DFT results

Pt5SnP in P4/mmm, #123 | r2SCAN meta-GGA | a-axis lattice constant: 3.956 angstrom | cell length c: 7.108 angstrom
(100)-oriented Ir3Co surface in I4/mmm, #139, t_film = 5.6 Å | HSE06 hybrid DFT | total magnetic moment per atom: 0.75 μB/atom
Mg4In3Ga2, thin film exposing the (110) face, approximately 8 Å thick, indexed in the ordered unit cell, with Hg on the outermost In sites | DFT (PBEsol) | work function Φ: 3.81 eV
HfMo2Ga2 in P4/mbm, (101) surface, 10.6 Å film | r2SCAN meta-GGA | electronic DOS in a window of about ±0.2 eV centered on the Fermi energy: 0.507 states/eV per atom
Ba3Zn4Ge2 in C2/m, #12, neutral Ba monovacancy (VBa) (site 2 of 2), 27-atom host supercell | r²SCAN+SOC | electronic DOS in a window of about ±0.4 eV centered on the Fermi energy: 0.497 states/eV per atom
Pt3Cu in Cmmm, neutral Cu-on-Pt antisite (next to 4 Cu and 8 Pt), 32-atom cell, Cu-rich | PET-OMAD-S (machine-learned potential) | formation energy E_f: -0.20 eV
(010)-oriented ScZrZn2 surface in Cmcm, #63, t_film = 4.7 Å | HSE06 hybrid DFT | computed energy gap: 0.00 eV
(100)-oriented Ba2MgP2 surface in Cmc21, #36, t_film = 4.4 Å | HSE06 hybrid DFT | computed energy gap: 1.56 eV
Sr2Nb2O7 (strontium pyroniobate) in Cmc21, #36 | r2SCAN meta-GGA | E_f: -3.25 eV/atom
TiAl3-type TaPd3, vanadium substitutional on Pd (site 1 of 2), site fraction 1/27 | TASK | electronic DOS in a window of about ±0.4 eV centered on the Fermi energy: 0.391 states/eV per atom | spin polarisation of the electronic states near the Fermi level: 11.28 % | net magnetic moment of the simulation cell (spin only): 4.375 Bohr magnetons | largest local spin magnetic moment μ_spin: 2.636 Bohr magnetons
Au4Cu3In in C2/m, #12 | DFT-LDA | electronic DOS in a window of about ±0.4 eV centered on the Fermi energy: 0.301 states/eV per atom
Ba5Zn3Cd3 in P-6m2 | DFT (PBEsol) | E_f: -0.21 eV/atom
Cs2RuCl5Br in I4mm, #107, neutral Ru monovacancy (VRu), 36-atom host supercell | r2SCAN meta-GGA | electronic DOS in a window of about ±0.4 eV centered on the Fermi energy: 0.282 states/eV per atom | spin polarisation of the electronic states near the Fermi level: -85.17 % | net magnetic moment of the simulation cell (spin only): 6 Bohr magnetons | largest local spin magnetic moment μ_spin: 1.547 Bohr magnetons
AgZnGa in I4mm, (110) surface, 12.2 Å film | HISS (remark: doubtful: it includes the strain energy of another functional's geometry) | specific surface energy: 0.44 J m⁻²
Mg4IrPtAl2 in P-6m2, #187 | rev-vdW-DF2 (remark: doubtful: it includes the strain energy of another functional's geometry) | E_f: -0.57 eV/atom
Sc4IrBi2 in C2/c, #15, Pt substitutional on Ir (PtIr), site fraction 1/4 | BEEF-vdW | electronic DOS in a window of about ±0.4 eV centered on the Fermi energy: 0.698 states/eV per atom